DFT results

compound	space group	system	theory	remark	result
rhombohedral YOF	R-3m	interstitial Ru	hybrid DFT (HSE06)	-	distance from the Ru atom to its nearest neighbour, O (charge -2) 2.14 Å
NbAl3	I4/mmm	V_Nb–H complex	PBEsol on rescaled r2SCAN geometries	not checked against measurements	log10 of the vacancies per host atom needed to trap half of the H (100 °C) -3.7; log10 of the vacancies per host atom needed to trap half of the H (400 °C) -2.4; log10 of the vacancies per host atom needed to trap half of the H (800 °C) -1.8
a free-standing (10-10) film of 12 cation layers cut from α (corundum, R-3c) Al2O3	-	indexed on a 4.8 × 4.8 × 13.0 Å cell, with 3 × (O replaced by 2 F) on each face per 62 Å² cell	r2SCAN+rVV10	not checked against measurements	effective coordination number in cation layer 1 (counted from the surface, mean of both faces) 4.7; effective coordination number in cation layer 2 (counted from the surface, mean of both faces) 5.3; effective coordination number in cation layer 3 (counted from the surface, mean of both faces) 5.8; effective coordination number in cation layer 4 (counted from the surface, mean of both faces) 5.8; effective coordination number in cation layer 5 (counted from the surface, mean of both faces) 5.8; effective coordination number in cation layer 6 (counted from the surface, mean of both faces) 5.8
Si(100)-(2×1) with two H per dimer, one on each dimer atom	-	full inhibitor layer of butylphosphonic acid (bound by BuPO3H2 + H* → PC4H10O3* + H2), 1.18 nm² cell, 5.1 molecules per nm²	r2SCAN+rVV10	this layer may not form	diameter of the widest opening once the most weakly held molecule is removed 1.3 Å; fraction of the surface covered by the molecules' van der Waals spheres 1; diameter of the widest opening 0.1 Å; mean height of the molecules' top atoms above the surface 8.5 Å
TiSi	Pnma	(2 1 0) facet, outer planes as cut: Ti2/Ti2/Si2/Si2 at depths of 0.0/0.5/0.6/2.3 Å, axes: 6.5 × 3.6 × 5.0 Å	optB88-vdW//rev-vdW-DF2	not checked against measurements	work function 3.7 eV
W(110) (clean surface)	-	reaction Ru(EtCp)2 → C14H17Ru* + H* (by C-H scission; Ru(EtCp)2 = bis(ethylcyclopentadienyl)ruthenium) at a full inhibitor layer of butanethiol (bound by BuSH → C4H9* + S* + ½ H2; 2.7 per nm²), 1.48 nm² cell	r2SCAN+rVV10	an unconfirmed saddle; the inhibitors move aside, over an unknown barrier	Bader charge of the reacting C atom at the transition state -0.32 e; Bader charge of the reacting H atom at the transition state -0.11 e
bare monoclinic ZrO2(-111)	-	reaction HfCl3* → HfCl2* + Cl* (further dissociation; following HfCl4 → HfCl3* + Cl*; the grafted Hf is bonded to two O of the surface), 1.33 nm² cell	RPBE//r2SCAN+rVV10	not checked against measurements	reaction energy 0.74 eV; reaction energy (to the product, at the best site found) 0.62 eV
a parallel bilayer of H-MoTe2 in AbA BcB stacking	-	at -2% biaxial strain, sites lettered from the bottom, anions in capitals	optB86b-vdW	not checked against measurements	valence band maximum relative to the vacuum above -4.957 eV; conduction band minimum relative to the vacuum above -4.024 eV
amorphous InGaZnO4	-	O atom (bonded to 2 In and 2 Ga at 1.96 to 2.17 Å), defect-free, quenched sample 7	LAK on r2SCAN geometries	such values missed their lab check; a learned potential made the glass	quadrupole coupling C_Q of ¹⁷O 1.28 MHz
two-atom system of uncharged Ga and Os in free space	-	lowest electronic state found, relative to the separate atoms	scalar-relativistic r2SCAN	not checked against measurements; lacks spin-orbit coupling, which matters here	interaction energy (1.6 Å apart) 9.092 eV; interaction energy (1.8 Å apart) 1.586 eV; interaction energy (2 Å apart) -1.481 eV; interaction energy (2.2 Å apart) -2.722 eV
amorphous Ta2O5 with 4.7 OH/nm²	-	reaction [C6H6N]* + Ru(tmm)(CO)3 → [C6H6N]Ru(tmm)(CO)2* + CO (Ru(tmm)(CO)3 = tricarbonyl(trimethylenemethane)ruthenium) at a full inhibitor layer of aniline (bound by aniline + OH* → C6H6N* + H2O; 3.9 per nm²), 1.27 nm² cell, gas at 10 Pa	transition-state theory on rev-vdW-DF2//r2SCAN+rVV10	not checked against measurements; one patch of a glass that a learned potential made; the slab has a lower form; with estimated vibrations	log10 of the net rate per site in s⁻¹, ignoring competing reactions (150 °C) -27.0; log10 of the net rate per site in s⁻¹, ignoring competing reactions (250 °C) -22.0; log10 of the net rate per site in s⁻¹, ignoring competing reactions (350 °C) -18.6
polar orthorhombic (Pca21) ZrO2 with Y on 6.25% of the cation sites and compensating vacancies on 1.56% of the O sites	-	(001) film at +2% biaxial strain, one quasi-random Zr30Y2O63 cell, single domain, axis 1 the long one and 3 along the polarization as counted from fluorite	r2SCAN+rVV10	-	clamped-ion piezoelectric constant e33 0.56 C/m²; internal-strain part of the piezoelectric constant e33 -2.64 C/m²; clamped-ion elastic constant C33 397 GPa
amorphous MoO3 with 4.1 OH/nm² (model of the native oxide on Mo)	-	reaction C3H9OSi* + H* → C3H10OSi at a full inhibitor layer of (dimethylamino)trimethylsilane (bound by SiMe3(NMe2) + H* → SiC3H9* + C2H7N; 2.7 per nm²), 1.46 nm² cell	transition-state theory on HSE06-D3(BJ)//r2SCAN+rVV10	r2SCAN+rVV10 missed its lab check on layers' densities and losses; an approximate top, which may be no true saddle; one patch of a glass that a learned potential made; the loss may only thin the layer; with estimated vibrations	log10 of the net rate per site in s⁻¹, ignoring competing reactions (150 °C) 3.9; log10 of the net rate per site in s⁻¹, ignoring competing reactions (250 °C) 5.7; log10 of the net rate per site in s⁻¹, ignoring competing reactions (350 °C) 7.0; log10 of the net rate per site in s⁻¹, ignoring competing reactions (450 °C) 7.9
BaPt2Cd4	P42/mnm	r2SCAN structure	r2SCAN + SOC	-	ballistic conductance per area (across the (001) plane) 0.465 ×10¹⁵ S/m²; ballistic conductance per area (across the (100) plane) 0.328 ×10¹⁵ S/m²; ballistic conductance per area (across the (110) plane) 0.339 ×10¹⁵ S/m²; ballistic conductance per area (across the (101) plane) 0.462 ×10¹⁵ S/m²; ballistic conductance per area (across the (111) plane) 0.452 ×10¹⁵ S/m²
polar orthorhombic (Pca21) HfO2 with Al on 6.25% of the cation sites and compensating vacancies on 1.56% of the O sites	-	(111) film at +1% biaxial strain, one quasi-random Hf30Al2O63 cell, uniform polarization reversal with the polar and spacer layers swapping roles	r2SCAN+rVV10	not checked against measurements	switching barrier 61.2 meV per formula unit; energy of the reversed state relative to the start, with the dopants left in place 25.4 meV per formula unit; spontaneous polarization (half the charge switched along c) 42.2 μC/cm²; spontaneous polarization (normal to the film) 24.3 μC/cm²
GaAs	-	P at an interstitial site, charge +1, no free-carrier scattering	r2SCAN + T-matrix and Boltzmann transport	this method missed its lab check on dopants that give free carriers; the defect's scattering is probably a little low	lattice thermal conductivity at 300 K (1e17 defects/cm³) 42.4 W/(m K); lattice thermal conductivity at 300 K (1e18 defects/cm³) 41.1 W/(m K); lattice thermal conductivity at 300 K (1e19 defects/cm³) 33.4 W/(m K); lattice thermal conductivity at 300 K (1e20 defects/cm³) 17.2 W/(m K); lattice thermal conductivity at 300 K (1e21 defects/cm³) 5.92 W/(m K)
alpha-quartz SiO2	P3221	C on Si's site next to a vacancy of O, charge +2, atom: O with 1 C at 1.29 Å and 1 Si at 1.73 Å, 1.3 Å from the defect	HSE06 ΔSCF on r2SCAN geometries	such values missed their lab check; an unsure alignment	core-level O 1s binding-energy shift (relative to the perfect crystal) 3.68 eV
gas-phase reaction CoCl2 + SiH4 → CoHCl + SiH3Cl	-	-	CCSD(T)//PBE0-D3(BJ)	not checked against measurements	reaction enthalpy at 298 K 71.1 kJ/mol
freestanding HfO2 membrane with (001) faces and 6 cation layers, derived from the polar oIII polymorph (Pca2_1)	-	polar axis c, with 4 H2O taken up on each face per 26 Å² cell, faces named by its polarization as cut	one-shot HSE06 on r2SCAN+rVV10 orbitals and geometries	not checked against measurements; the film left that phase as it relaxed, and what it became depends on the search; some molecules are loosely bound and turn easily; sensitive to the arrangement of H; the k-mesh can miss a band edge	ionisation energy (polarization's positive face) 5.84 eV; ionisation energy (polarization's negative face) 6.47 eV; electron affinity (polarization's positive face) 0.98 eV; electron affinity (polarization's negative face) 1.60 eV; theoretical band gap (counting any surface states) 4.9 eV
O(2×2)/Ru(0001) surface with hcp-site O at 1/4 ML coverage	-	O atom (bonded to C and Si; one of 2 alike) of intact adsorbed Si(OEt)4, coverage 0.99 per nm²	PBEsol ΔSCF on r2SCAN+rVV10 geometries	not checked against measurements; the hole is probably overscreened in this small cell	core-level O 1s binding-energy shift (relative to O bonded to C and Si in gaseous Si(OEt)4, after adding the adsorbate-free surface's work function) 0.23 eV
Σ3 (33-1)/(1 1 13)[1-10] asymmetric tilt grain boundary in fcc Cu	-	-	PBEsol + Landauer transport	the same calculation in r2SCAN missed its lab check	specific resistance 0.114 fΩ m²; mean electron reflection probability (incident from the (33-1) grain) 13.1 %; mean electron reflection probability (incident from the (1 1 13) grain) 9.95 %; Landauer conductance per area 1.007 ×10¹⁵ S/m²
amorphous 3:1:2 indium-gallium-zinc oxide	-	In atom (with a share of the trapped electrons; neighbours O at 2.18, 2.21, 2.27, 2.29 and 2.33 Å; nearest metal In at 2.88 Å; 3.69 Å from the defect) at interstitial H (charge -1; as a hydroxyl; nearest metals Zn at 2.3 Å, Zn at 2.5 Å, In at 2.8 Å, In at 2.8 Å and Zn at 2.9 Å)	DFT (r2SCAN)	such values missed their lab check, which had only other elements; a learned potential made the glass; it may ionize in a larger cell; metals trap two of the electrons, and in HSE06 such forms are almost never as stable as charge +1	quadrupole coupling C_Q of ¹¹⁵In -99 MHz; field-gradient asymmetry η 0.04
In-Ga-O in the amorphous phase (In:Ga at. ratio 1:5)	-	O atom (neighbours Ga at 2.00 Å (which has 3 O), Ga at 2.04 Å (5 O), Ga at 2.05 Å (4 O), In at 2.21 Å (5 O); 2.58 Å from the defect) at an O vacancy holding one H (charge +1; as H on metal; the missing O was bonded to 3 Ga; nearest metals Ga at 2.0 Å, Ga at 2.2 Å, Ga at 2.7 Å, Ga at 3.0 Å and Ga at 3.3 Å)	DFT (r2SCAN)	such values missed their lab check; a learned potential made the glass; includes a lasting rearrangement of the glass	quadrupole coupling C_Q of ¹⁷O -1.78 MHz; field-gradient asymmetry η 0.53
wurtzite AlN with Zn on 8.33% of the cation sites and V on 4.17% of the cation sites	-	stress-free, one quasi-random Al42Zn4V2N48 cell, single domain	hybrid DFT (HSE06)	not checked against measurements	elastic constant C11 380 GPa; elastic constant C12 138 GPa; elastic constant C13 111 GPa; elastic constant C33 356 GPa; elastic constant C44 112 GPa